Relaxed structures from a DFT study of these cases:
- Ti on Si's site with added H near the interface of nitrided SiO2 on the polar faces of 4H-SiC
- Ti on Si's site near the interface of nitrided SiO2 on the polar faces of 4H-SiC

They can include metastable forms and reference structures, such as a clean host or a free molecule. Learned potentials proposed many of the starting structures, and made any amorphous part.

A periodic cell (C83H3N13O62Si121Ti), relaxed in HSE06:
283
Lattice="11.0972 0 0 -0.4268 11.089 0 -0.4669 -0.38 26.8402" pbc="T T T"
C 7.989 0.703 0.557
C 2.03 2.064 0.729
C 3.287 7.295 0.703
C 0.204 7.948 0.692
C 10.129 2.942 0.817
C 6.336 6.522 0.763
N 5.006 1.38 0.945
C 1.214 5.062 0.881
N 8.373 8.79 0.908
N 5.405 9.569 0.889
N 10.544 10.973 0.917
N 7.094 3.612 0.99
N 4.193 4.288 0.994
N 9.246 5.828 1.027
N 2.45 10.252 0.961
Si 9.73 1.137 1.324
Si 5.025 7.858 1.303
Si 1.991 8.553 1.346
Si 10.045 9.29 1.312
Si 7.103 10.01 1.273
Si 1.577 0.327 1.375
Si 6.682 1.905 1.365
Si 3.76 2.592 1.381
Si 0.765 3.335 1.44
Si 8.774 4.14 1.448
Si 2.945 5.52 1.441
Si 8.045 7.08 1.419
Si 4.139 10.761 1.382
Si 5.841 4.782 1.452
Si -0.162 6.253 1.481
C 9.682 1.137 3.225
C 4.991 7.777 3.214
C 1.991 8.5 3.24
C 10.124 9.242 3.221
C 7.128 10.033 3.198
C 1.577 0.382 3.262
C 6.71 1.859 3.253
C 3.712 2.595 3.272
C 0.745 3.338 3.304
C 8.829 4.092 3.311
C 5.854 4.834 3.314
C 2.881 5.569 3.306
C -0.121 6.292 3.329
C 7.976 7.061 3.291
C 4.141 10.737 3.265
Si 6.276 0.144 3.888
Si 3.286 0.873 3.901
Si 0.298 1.608 3.892
Si 8.405 2.357 3.897
Si 5.427 3.094 3.905
Si 2.453 3.834 3.921
Si 10.545 4.565 3.929
Si 7.555 5.333 3.931
Si 4.582 6.068 3.917
Si 1.589 6.79 3.917
Si 9.687 7.542 3.913
Si 6.696 8.303 3.872
Si 3.708 9.009 3.875
Si 0.72 9.742 3.881
Si 8.836 10.49 3.854
C 6.275 0.142 5.787
C 3.289 0.877 5.791
C 0.298 1.611 5.781
C 8.409 2.356 5.786
C 5.434 3.099 5.79
C 2.446 3.839 5.801
C 10.544 4.575 5.803
C 7.554 5.33 5.809
C 4.578 6.068 5.801
C 1.585 6.793 5.804
C 9.684 7.54 5.796
C 6.692 8.287 5.778
C 3.708 9.007 5.78
C 0.725 9.739 5.776
C 8.833 10.483 5.758
Si 1.579 0.374 6.397
Si 9.685 1.115 6.39
Si 6.705 1.864 6.418
Si 3.731 2.606 6.405
Si 0.731 3.342 6.402
Si 8.829 4.089 6.406
Si 5.85 4.828 6.424
Si 2.874 5.567 6.419
Si -0.132 6.308 6.411
Si 7.975 7.055 6.421
Si 4.991 7.789 6.423
Si 2.005 8.515 6.423
Si 10.114 9.26 6.409
Si 7.127 10.003 6.41
Si 4.141 10.733 6.413
C 1.582 0.371 8.28
C 9.682 1.112 8.265
C 6.703 1.868 8.307
C 3.74 2.611 8.276
C 0.728 3.348 8.277
C 8.822 4.095 8.277
C 5.845 4.827 8.312
C 2.875 5.566 8.298
C -0.138 6.315 8.287
C 7.977 7.051 8.313
C 4.989 7.783 8.315
C 2.002 8.513 8.318
C 10.115 9.261 8.298
C 7.125 9.999 8.305
C 4.141 10.732 8.308
Si -0.132 -0.102 8.916
Si 7.982 0.635 8.933
Si 4.994 1.371 8.937
Si 2.037 2.102 8.856
Si 10.088 2.844 8.857
Si 7.127 3.598 8.934
Si 4.143 4.33 8.948
Si 1.159 5.103 8.887
Si 9.264 5.811 8.93
Si 6.269 6.552 8.945
Si 0.289 8.028 8.948
Si 8.41 8.777 8.941
Si 2.434 10.234 8.946
Si 3.284 7.283 8.96
Si 5.418 9.501 8.951
C 2.069 2.166 10.686
C 10.08 2.845 10.706
C 10.905 -0.113 10.792
C 7.973 0.642 10.831
C 4.988 1.371 10.834
C 7.134 3.602 10.828
C 1.156 5.125 10.751
C 9.266 5.806 10.83
C 6.273 6.549 10.84
C 8.408 8.775 10.835
C 2.47 10.183 10.836
C 4.153 4.337 10.859
C 3.278 7.264 10.867
C 0.275 8.022 10.857
C 5.42 9.486 10.852
Si 0.726 3.355 11.134
Si 9.691 1.156 11.43
Si 6.693 1.88 11.441
Si 8.86 4.07 11.431
Si 7.985 7.048 11.436
Si 3.713 2.614 11.465
Si 5.866 4.829 11.478
Si 2.842 5.539 11.49
Si -0.128 6.285 11.485
Si 4.983 7.753 11.495
Si 1.982 8.486 11.493
Si 10.109 9.275 11.477
Si 7.122 10.003 11.456
Si 4.148 10.728 11.473
Ti 1.578 0.432 11.552
C 0.739 3.301 12.863
C 9.728 1.172 13.33
C 6.682 1.887 13.31
C 8.902 4.05 13.347
C 7.997 7.058 13.3
C 7.111 10.011 13.342
C 3.683 2.605 13.384
C 5.904 4.832 13.39
C 2.821 5.498 13.425
C -0.132 6.249 13.435
C 4.966 7.721 13.416
C 1.961 8.483 13.382
C 10.116 9.311 13.392
C 4.133 10.714 13.37
C 1.584 0.414 13.682
Si 0.355 1.836 13.937
Si 8.408 2.358 13.919
Si 2.208 3.734 13.882
Si -0.375 4.38 13.881
Si 7.663 5.33 13.919
Si 3.679 8.978 13.937
Si 8.807 10.554 13.943
Si 6.259 0.164 13.952
Si 5.423 3.129 13.993
Si 9.676 7.579 13.959
Si 6.698 8.265 13.968
Si 3.334 0.886 14.068
Si 4.55 5.959 14.053
Si 1.561 6.724 14.085
Si 0.716 9.737 14.12
C 0.722 3.331 15.179
H 6.713 8.262 15.448
O 7.954 5.444 15.532
O 8.408 2.194 15.558
O 3.477 8.919 15.559
O 8.573 10.742 15.578
N 6.328 0.419 15.693
O 3.686 0.982 15.676
O 4.548 5.672 15.692
N 9.507 7.76 15.673
N 5.401 3.115 15.754
N 1.626 6.764 15.866
N 0.734 9.382 15.85
Si 7.949 0.759 16.188
Si 5.104 1.482 16.311
H 0.702 3.318 16.266
Si 2.131 8.401 16.301
Si 8.989 6.303 16.429
Si 5.017 4.499 16.734
O 10.354 5.422 16.701
Si -0.621 8.743 16.718
Si 0.605 6.229 17.184
O 6.12 5.181 17.716
O 8.227 6.757 17.749
O 0.02 7.647 17.74
O 7.941 0.873 17.767
O 3.927 3.926 17.832
O 2.595 8.38 17.825
O 9.775 9.668 17.844
O 4.963 1.542 17.927
Si 6.882 6.348 18.527
O 1.153 5.631 18.613
O 5.972 7.677 18.695
O 0.288 0.643 18.819
Si 4.012 2.586 18.753
O 2.539 1.956 18.933
Si 10.018 10.466 19.221
Si 7.631 0.381 19.264
O 6.038 10.338 19.303
Si 2.473 8.833 19.353
O 2.068 10.395 19.357
Si 1.734 0.722 19.549
Si 5.542 8.842 19.734
O 9.007 -0.25 19.781
O 7.443 5.809 19.934
Si 0.683 6.362 20.026
O 3.954 8.775 19.982
O 7.412 1.721 20.134
O 10.144 6.201 20.126
O 1.436 7.819 20.09
O 4.603 2.802 20.232
O -0.373 9.822 20.569
O 8.922 3.878 20.849
Si 8.806 5.505 20.751
O 1.438 0.866 21.149
O 6.225 8.469 21.14
Si 7.913 2.7 21.332
O 1.188 5.654 21.399
Si 5.124 2.614 21.745
Si 0.218 10.695 21.825
O 6.544 3.381 21.886
O 5.438 1.077 22.169
O 8.57 6.103 22.224
O 7.629 10.413 22.165
O 8.636 1.836 22.497
Si 6.623 9.207 22.501
O 10.538 0.084 22.766
O 3.995 3.121 22.766
O 1.264 9.934 22.801
Si 8.98 0.336 23.003
Si 1.292 5.776 23.001
O 5.341 9.819 23.26
O 7.348 8.147 23.432
Si 5.294 0.239 23.545
O 1.841 4.368 23.538
Si 7.734 6.596 23.492
O 2.335 6.918 23.458
O 6.4 5.702 23.686
O -0.093 6.111 23.753
O 3.737 0.214 23.886
Si 3.19 3.666 24.043
Si 2.039 10.367 24.163
O 8.631 0.021 24.569
O 4.581 7.321 24.679
O 6.152 0.868 24.787
O 4.197 4.688 24.785
Si 5.291 5.871 24.836
O 8.642 6.535 24.807
Si 2.987 7.527 24.794
O 2.555 9.057 24.928
O 1.517 0.146 25.132
O 2.65 2.545 25.077
Si 10.127 6.05 25.109
O -0.046 2.172 25.23
O 8.28 2.366 25.365
Si 7.611 0.866 25.52
O 9.978 4.473 25.488
Si 1.431 1.663 25.693
Si 9.739 2.914 25.841
O 2.545 6.721 26.139
O -0.297 7.142 26.14
O 6.104 5.886 26.223
H 0.787 4.688 26.633

A periodic cell (C83H3N13O62Si121Ti, charge -1, net moment 1 μB), relaxed in HSE06:
283
Lattice="11.0972 0 0 -0.4268 11.089 0 -0.4669 -0.38 26.8402" pbc="T T T"
C 7.989 0.707 0.555
C 2.028 2.067 0.73
C 3.286 7.299 0.704
C 0.203 7.952 0.692
C 10.128 2.946 0.816
C 6.333 6.527 0.765
N 5.004 1.384 0.941
C 1.212 5.066 0.88
N 8.371 8.794 0.906
N 5.403 9.573 0.887
N 10.543 10.977 0.914
N 7.092 3.616 0.985
N 4.191 4.292 0.991
N 9.245 5.832 1.022
N 2.448 10.256 0.959
Si 9.729 1.14 1.328
Si 5.023 7.863 1.309
Si 1.99 8.557 1.35
Si 10.043 9.295 1.316
Si 7.101 10.013 1.277
Si 1.575 0.33 1.38
Si 6.679 1.91 1.366
Si 3.759 2.596 1.385
Si 0.763 3.34 1.444
Si 8.771 4.145 1.45
Si 2.943 5.524 1.444
Si 8.043 7.085 1.423
Si 4.137 10.765 1.386
Si 5.839 4.786 1.454
Si -0.164 6.257 1.484
C 9.68 1.141 3.223
C 6.708 1.863 3.249
C 4.989 7.782 3.215
C 1.989 8.504 3.24
C 10.123 9.246 3.22
C 7.125 10.037 3.196
C 1.575 0.386 3.26
C 3.71 2.599 3.271
C 0.743 3.342 3.303
C 8.826 4.097 3.308
C 5.852 4.839 3.312
C 2.879 5.573 3.305
C -0.123 6.296 3.327
C 7.974 7.066 3.29
C 4.139 10.741 3.264
Si 6.274 0.148 3.893
Si 3.284 0.876 3.906
Si 0.297 1.611 3.898
Si 8.403 2.361 3.9
Si 5.426 3.098 3.907
Si 2.451 3.838 3.924
Si 10.542 4.57 3.931
Si 7.552 5.338 3.935
Si 4.579 6.072 3.921
Si 1.587 6.794 3.922
Si 9.685 7.546 3.917
Si 6.694 8.307 3.877
Si 3.705 9.014 3.881
Si 0.719 9.746 3.887
Si 8.834 10.494 3.859
C 6.273 0.146 5.786
C 3.287 0.88 5.79
C 0.296 1.614 5.78
C 8.406 2.361 5.783
C 5.434 3.104 5.784
C 2.444 3.843 5.798
C 10.54 4.58 5.799
C 7.551 5.335 5.808
C 4.575 6.072 5.802
C 1.583 6.797 5.803
C 9.682 7.544 5.793
C 6.689 8.292 5.778
C 3.706 9.011 5.78
C 0.723 9.743 5.775
C 8.831 10.488 5.756
Si 1.578 0.376 6.413
Si 9.683 1.12 6.396
Si 6.702 1.869 6.423
Si 3.731 2.609 6.407
Si 0.727 3.347 6.405
Si 8.827 4.094 6.41
Si 5.847 4.832 6.429
Si 2.87 5.569 6.426
Si -0.134 6.313 6.416
Si 7.974 7.06 6.426
Si 4.988 7.794 6.431
Si 2.002 8.52 6.433
Si 10.113 9.264 6.414
Si 7.125 10.008 6.417
Si 4.138 10.738 6.424
C 1.581 0.374 8.284
C 9.677 1.118 8.259
C 6.699 1.872 8.306
C 3.743 2.615 8.265
C 0.721 3.356 8.267
C 8.819 4.1 8.276
C 5.842 4.832 8.312
C 2.872 5.568 8.3
C -0.141 6.32 8.287
C 7.975 7.056 8.312
C 4.986 7.787 8.318
C 2 8.516 8.318
C 10.113 9.263 8.291
C 7.124 10.004 8.306
C 4.138 10.735 8.309
Si -0.137 -0.099 8.934
Si 7.98 0.642 8.939
Si 4.987 1.373 8.941
Si 2.036 2.112 8.86
Si 10.088 2.847 8.86
Si 7.124 3.601 8.937
Si 1.154 5.105 8.894
Si 9.261 5.816 8.933
Si 6.267 6.556 8.95
Si 8.413 8.783 8.947
Si 4.139 4.329 8.953
Si 3.279 7.287 8.969
Si 0.287 8.036 8.953
Si 5.416 9.507 8.96
Si 2.431 10.237 8.98
C 2.07 2.232 10.656
C 10.075 2.852 10.705
C 10.866 -0.104 10.775
C 7.955 0.653 10.831
C 4.975 1.372 10.836
C 7.129 3.606 10.827
C 1.146 5.143 10.755
C 9.263 5.812 10.83
C 6.274 6.553 10.841
C 8.412 8.776 10.839
C 2.497 10.153 10.841
C 4.159 4.34 10.862
C 3.28 7.254 10.871
C 0.274 8.035 10.857
C 5.431 9.488 10.859
Si 0.729 3.365 11.13
Si 9.69 1.149 11.419
Si 6.678 1.881 11.439
Si 8.859 4.072 11.426
Si 7.985 7.056 11.435
Si 3.692 2.615 11.455
Si 5.864 4.833 11.475
Si 2.841 5.538 11.487
Si -0.131 6.303 11.481
Si 4.982 7.757 11.494
Si 1.989 8.499 11.488
Si 10.117 9.307 11.468
Si 7.127 10.008 11.455
Si 4.135 10.719 11.471
Ti 1.584 0.482 11.62
C 0.738 3.287 12.862
C 9.727 1.173 13.328
C 6.678 1.888 13.312
C 8.899 4.052 13.344
C 7.997 7.06 13.303
C 7.115 10.015 13.345
C 3.676 2.599 13.391
C 5.901 4.833 13.388
C 2.819 5.497 13.424
C -0.135 6.25 13.432
C 4.965 7.723 13.417
C 1.958 8.484 13.392
C 10.122 9.316 13.398
C 4.129 10.716 13.385
C 1.584 0.416 13.803
Si 8.41 2.358 13.911
Si 2.202 3.731 13.88
Si -0.374 4.376 13.871
Si 7.66 5.33 13.914
Si 3.675 8.979 13.941
Si 8.816 10.557 13.938
Si 6.258 0.164 13.95
Si 0.358 1.825 13.958
Si 5.417 3.128 13.986
Si 4.547 5.961 14.046
Si 9.679 7.584 13.954
Si 6.698 8.268 13.964
Si 3.325 0.884 14.107
Si 1.558 6.722 14.078
Si 0.718 9.748 14.146
C 0.714 3.347 15.178
H 6.715 8.263 15.446
O 7.944 5.44 15.533
O 8.417 2.2 15.555
O 3.481 8.9 15.569
O 8.59 10.741 15.582
N 6.348 0.421 15.698
O 3.717 0.991 15.711
O 4.55 5.677 15.692
N 9.511 7.747 15.678
N 5.418 3.123 15.754
N 1.621 6.742 15.87
N 0.738 9.353 15.878
Si 7.968 0.762 16.18
Si 5.137 1.492 16.317
H 0.694 3.346 16.266
Si 2.134 8.375 16.301
Si 8.986 6.293 16.424
Si 5.018 4.501 16.724
O 10.342 5.406 16.716
Si -0.617 8.72 16.729
Si 0.6 6.209 17.182
O 6.111 5.18 17.726
O 7.964 0.878 17.764
O 3.925 3.926 17.827
O 8.228 6.747 17.751
O 0.013 7.621 17.759
O 2.605 8.338 17.829
O 5.008 1.56 17.94
O 9.77 9.643 17.859
Si 6.881 6.346 18.522
O 1.15 5.611 18.618
Si 4.024 2.587 18.744
O 5.977 7.68 18.693
O 0.293 0.631 18.814
O 2.558 1.934 18.918
Si 10.019 10.459 19.22
Si 7.64 0.387 19.253
Si 2.479 8.814 19.345
O 6.048 10.341 19.3
O 2.066 10.375 19.342
Si 1.745 0.707 19.531
Si 5.548 8.846 19.728
O 9.015 -0.237 19.787
O 7.437 5.814 19.938
Si 0.681 6.355 20.02
O 3.96 8.778 19.983
O 7.409 1.722 20.131
O 10.141 6.202 20.133
O 1.445 7.808 20.098
O 4.59 2.814 20.235
O -0.373 9.819 20.573
Si 8.801 5.508 20.75
O 8.918 3.88 20.85
O 1.454 0.857 21.134
O 6.232 8.473 21.136
Si 7.908 2.701 21.328
O 1.181 5.647 21.4
Si 5.117 2.619 21.742
Si 0.223 10.7 21.819
O 6.539 3.383 21.884
O 5.432 1.082 22.165
O 8.566 6.102 22.226
O 7.642 10.408 22.169
O 8.629 1.838 22.496
Si 6.627 9.209 22.497
O 10.546 0.104 22.757
O 3.993 3.126 22.768
O 1.263 9.939 22.803
Si 8.986 0.342 23.002
Si 1.285 5.778 23
O 5.344 9.825 23.251
O 7.34 8.145 23.433
Si 5.296 0.243 23.541
O 1.837 4.373 23.542
Si 7.731 6.595 23.493
O 2.326 6.921 23.456
O 6.398 5.699 23.687
O -0.099 6.113 23.752
O 3.74 0.215 23.888
Si 3.186 3.669 24.045
Si 2.038 10.371 24.164
O 8.638 0.026 24.569
O 4.576 7.323 24.663
O 6.158 0.87 24.78
O 4.194 4.692 24.786
Si 5.287 5.875 24.836
O 8.639 6.537 24.807
Si 2.982 7.529 24.792
O 2.554 9.06 24.925
O 1.516 0.151 25.13
O 2.648 2.546 25.075
Si 10.124 6.053 25.112
O -0.046 2.176 25.229
O 8.281 2.368 25.361
Si 7.615 0.867 25.522
O 9.976 4.475 25.484
Si 1.429 1.666 25.698
Si 9.739 2.917 25.844
O 2.548 6.724 26.137
O -0.299 7.147 26.137
O 6.098 5.9 26.221
H 0.787 4.691 26.631

A periodic cell (C83H3N13O62Si121Ti, charge -2, net moment 2 μB), relaxed in HSE06:
283
Lattice="11.0972 0 0 -0.4268 11.089 0 -0.4669 -0.38 26.8402" pbc="T T T"
C 7.989 0.702 0.556
C 2.021 2.066 0.735
C 3.284 7.299 0.71
C 0.199 7.949 0.699
C 10.121 2.949 0.821
C 6.331 6.527 0.771
N 4.998 1.391 0.935
C 1.211 5.061 0.883
N 8.365 8.796 0.912
N 5.398 9.567 0.882
N 10.541 10.973 0.918
N 7.084 3.613 0.987
N 4.186 4.293 0.994
N 9.243 5.831 1.022
N 2.447 10.254 0.961
Si 9.723 1.144 1.328
Si 5.02 7.862 1.31
Si 10.04 9.292 1.319
Si 7.089 10.024 1.283
Si 1.571 0.325 1.387
Si 6.681 1.896 1.375
Si 3.754 2.595 1.384
Si 0.755 3.339 1.447
Si 2.94 5.527 1.448
Si 8.042 7.086 1.425
Si 1.988 8.555 1.354
Si 4.146 10.768 1.393
Si 8.767 4.137 1.458
Si 5.838 4.787 1.456
Si -0.166 6.251 1.49
C 9.678 1.138 3.229
C 4.988 7.783 3.22
C 1.988 8.503 3.245
C 10.122 9.243 3.223
C 7.126 10.037 3.203
C 1.574 0.386 3.265
C 6.705 1.866 3.257
C 3.709 2.598 3.272
C 0.741 3.34 3.309
C 8.825 4.095 3.316
C 5.849 4.84 3.314
C 2.876 5.573 3.311
C -0.128 6.297 3.334
C 7.968 7.063 3.293
C 4.139 10.741 3.27
Si 6.273 0.15 3.879
Si 3.284 0.874 3.901
Si 0.296 1.606 3.895
Si 8.4 2.362 3.891
Si 5.428 3.099 3.905
Si 2.452 3.837 3.923
Si 10.538 4.572 3.925
Si 7.552 5.335 3.929
Si 4.579 6.071 3.917
Si 1.584 6.795 3.914
Si 9.68 7.546 3.913
Si 6.699 8.308 3.875
Si 3.703 9.018 3.877
Si 0.719 9.747 3.883
Si 8.836 10.489 3.858
C 6.278 0.145 5.786
C 3.292 0.88 5.793
C 0.301 1.613 5.784
C 8.412 2.359 5.785
C 5.437 3.103 5.788
C 2.448 3.842 5.802
C 10.545 4.579 5.801
C 7.555 5.334 5.81
C 4.578 6.072 5.804
C 1.586 6.796 5.805
C 9.685 7.542 5.796
C 6.693 8.291 5.782
C 3.711 9.011 5.783
C 0.727 9.742 5.779
C 8.836 10.487 5.761
Si 1.583 0.375 6.409
Si 9.688 1.12 6.393
Si 6.708 1.867 6.416
Si 3.734 2.608 6.403
Si 0.73 3.346 6.402
Si 8.83 4.092 6.404
Si 5.851 4.832 6.424
Si 2.874 5.569 6.421
Si -0.131 6.311 6.411
Si 7.977 7.059 6.422
Si 4.993 7.793 6.427
Si 2.006 8.519 6.427
Si 10.116 9.263 6.41
Si 7.129 10.008 6.413
Si 4.144 10.737 6.417
C 1.584 0.373 8.288
C 9.68 1.118 8.263
C 6.701 1.871 8.307
C 3.745 2.614 8.268
C 0.724 3.355 8.271
C 8.822 4.099 8.278
C 5.845 4.832 8.314
C 2.875 5.567 8.302
C -0.138 6.32 8.288
C 7.977 7.055 8.315
C 4.989 7.787 8.322
C 2.003 8.515 8.319
C 10.116 9.262 8.294
C 7.127 10.003 8.309
C 4.142 10.734 8.31
Si -0.135 -0.099 8.932
Si 7.983 0.641 8.936
Si 4.99 1.372 8.938
Si 2.039 2.112 8.859
Si 10.09 2.846 8.858
Si 7.127 3.6 8.933
Si 1.156 5.105 8.891
Si 9.264 5.815 8.929
Si 6.27 6.556 8.947
Si 8.416 8.782 8.944
Si 4.142 4.328 8.95
Si 3.282 7.285 8.966
Si 0.29 8.035 8.95
Si 5.419 9.506 8.957
Si 2.436 10.234 8.974
C 2.072 2.232 10.659
C 10.077 2.852 10.708
C 10.866 -0.105 10.777
C 7.958 0.653 10.833
C 4.977 1.371 10.838
C 7.131 3.605 10.829
C 1.148 5.143 10.757
C 9.265 5.811 10.831
C 6.276 6.552 10.843
C 8.414 8.775 10.841
C 2.503 10.147 10.839
C 4.161 4.338 10.864
C 3.283 7.252 10.873
C 0.276 8.035 10.86
C 5.434 9.487 10.861
Si 0.731 3.365 11.129
Si 9.692 1.147 11.418
Si 6.68 1.881 11.436
Si 8.861 4.071 11.424
Si 7.987 7.054 11.433
Si 3.693 2.615 11.454
Si 5.866 4.833 11.473
Si 2.843 5.537 11.485
Si -0.129 6.302 11.479
Si 4.984 7.756 11.491
Si 1.992 8.495 11.486
Si 10.118 9.307 11.466
Si 7.129 10.008 11.453
Si 4.139 10.718 11.469
Ti 1.594 0.472 11.6
C 0.74 3.289 12.862
C 9.729 1.173 13.329
C 6.68 1.889 13.313
C 8.901 4.052 13.345
C 7.999 7.06 13.303
C 7.117 10.014 13.346
C 3.679 2.601 13.393
C 5.904 4.833 13.39
C 2.821 5.497 13.426
C -0.133 6.25 13.433
C 4.968 7.722 13.418
C 1.96 8.484 13.394
C 10.123 9.315 13.399
C 4.131 10.715 13.386
C 1.587 0.417 13.8
Si 6.26 0.163 13.948
Si 8.413 2.358 13.909
Si 2.205 3.732 13.88
Si -0.372 4.375 13.87
Si 7.663 5.33 13.912
Si 3.677 8.979 13.94
Si 8.818 10.558 13.937
Si 0.361 1.823 13.953
Si 5.419 3.128 13.984
Si 4.549 5.961 14.044
Si 9.681 7.584 13.952
Si 6.7 8.268 13.963
Si 3.325 0.884 14.102
Si 1.56 6.722 14.077
Si 0.719 9.751 14.141
C 0.716 3.347 15.179
H 6.717 8.262 15.445
O 7.946 5.44 15.534
O 8.418 2.2 15.556
O 3.485 8.898 15.57
O 8.59 10.741 15.583
N 6.349 0.42 15.698
O 3.718 0.991 15.709
O 4.551 5.677 15.693
N 9.514 7.748 15.678
N 5.42 3.122 15.755
N 1.621 6.742 15.873
N 0.74 9.355 15.878
Si 7.968 0.762 16.177
Si 5.137 1.491 16.314
H 0.695 3.346 16.267
Si 2.135 8.376 16.299
Si 8.986 6.296 16.423
Si 5.019 4.5 16.722
O 10.34 5.408 16.724
Si -0.615 8.722 16.727
Si 0.599 6.212 17.184
O 6.111 5.182 17.724
O 8.224 6.754 17.747
O 7.962 0.879 17.763
O 3.928 3.926 17.828
O 0.013 7.624 17.761
O 2.604 8.341 17.829
O 5.007 1.558 17.939
O 9.772 9.645 17.858
Si 6.879 6.349 18.52
O 1.148 5.615 18.622
Si 4.024 2.585 18.743
O 5.973 7.682 18.693
O 0.291 0.634 18.81
O 2.556 1.936 18.912
Si 10.019 10.461 19.219
Si 7.638 0.389 19.252
Si 2.476 8.817 19.345
O 6.046 10.342 19.297
O 2.066 10.379 19.34
Si 1.742 0.71 19.529
Si 5.547 8.848 19.73
O 9.013 -0.238 19.783
O 7.435 5.815 19.934
Si 0.676 6.358 20.025
O 3.958 8.78 19.981
O 7.408 1.726 20.126
O 10.135 6.205 20.131
O 1.441 7.811 20.097
O 4.588 2.807 20.234
O -0.371 9.825 20.572
O 8.912 3.881 20.848
Si 8.796 5.51 20.753
O 1.45 0.865 21.13
O 6.233 8.476 21.134
Si 7.902 2.702 21.328
O 1.173 5.654 21.403
Si 5.112 2.619 21.746
Si 0.222 10.707 21.822
O 6.533 3.388 21.876
O 5.438 1.085 22.166
O 8.556 6.108 22.223
O 7.644 10.407 22.164
O 8.623 1.837 22.49
Si 6.628 9.211 22.5
O 10.54 0.111 22.75
O 3.983 3.125 22.764
O 1.266 9.949 22.799
Si 8.98 0.343 23.009
Si 1.274 5.782 23.009
O 5.341 9.828 23.243
O 7.338 8.143 23.431
Si 5.3 0.247 23.548
O 1.835 4.375 23.534
Si 7.726 6.592 23.501
O 2.309 6.931 23.458
O 6.393 5.696 23.686
O -0.113 6.109 23.752
O 3.74 0.223 23.878
Si 3.178 3.667 24.048
Si 2.041 10.38 24.166
O 8.632 0.019 24.567
O 4.569 7.317 24.634
O 6.166 0.868 24.778
O 4.191 4.688 24.778
Si 5.281 5.875 24.839
O 8.636 6.534 24.808
Si 2.979 7.531 24.795
O 2.564 9.067 24.913
O 1.514 0.155 25.123
O 2.636 2.544 25.068
Si 10.119 6.047 25.125
O -0.053 2.169 25.224
O 8.284 2.363 25.354
Si 7.62 0.863 25.541
O 9.972 4.468 25.475
Si 1.419 1.666 25.711
Si 9.737 2.912 25.856
O 2.549 6.73 26.136
O -0.302 7.145 26.137
O 6.087 5.909 26.22
H 0.787 4.687 26.634
